HISS run on H_i near the SiO2/Si-strained Si0.75Ge0.25(001) interface, on the a-SiO2 side, 1.9 Å from interface 2, bonds: 1 O at charge +1, 1 Si at charge -1 (remark: one site in one model; a metastable level in HSE06; a lower state of another sort isn't counted; the H stays a proton, with its electrons on the stack's own atoms; its depth differs with its charge; the same calculation in HSE06 missed its lab check) finished: 0/-1 trap level above the Si0.75Ge0.25 valence band edge = 0.72 eV